## gas-phase protolysis Pt(CH3)2(cod) + CH3SH → Pt(CH3S)(CH3)(cod) + CH4, cod: 1,5-cyclooctadiene
ωB97X-D3(BJ) results
length of the newly formed Pt–S bond in the first product: 2.28 Å
Pt–S Mayer bond order in the first product (new bond): 0.94
partial atomic charge (Hirshfeld) on Pt in product 1: 0.35 e
distance between the newly bonded H and C atoms in the second product: 1.10 Å
Mayer bond order between the newly bonded H and C atoms in the second product: 1.00